rhombohedral ordered Mg0.5Zn0.5O in R-3m, rhombohedral, V_Mg by r2SCAN with HSE06 band edges => emission width at 300 K (electron capture at charge -1) 0.60 eV
BaAgSeF in P4/nmm, (101) surface, ending in Ba over AgF, from the bulk band edges by DFT-r2SCAN => ionization energy 3.07 eV